Calculated properties

r2SCAN gives Ru-99 Moessbauer spectrometry of cubic Hf1 Ru2 Y1 in Fm-3m a δIS (Ru, rel. to Ru metal) of -0.15 mm/s and a Ru quadrupole coupling constant of 0.00 mm/s.

r2SCAN predicts that hexagonal Ba1 O3 Pd1 in P63/mmc has a minimum palladium–oxygen bond distance d_min of 2.01 Å and a minimum barium–oxygen bond distance d_min of 2.85 Å.

r2SCAN gives monoclinic As1 Rh1 Zr2 in P21/m a minimum rhodium–arsenic bond distance d_min of 2.61 Å, a minimum zirconium–rhodium bond distance d_min of 2.71 Å and a minimum zirconium–arsenic bond distance d_min of 2.75 Å.

r2SCAN+U+rVV10 gives tetragonal Cl6 Tl4 V1 in P4/mnc an E_form of -1.29 eV per atom.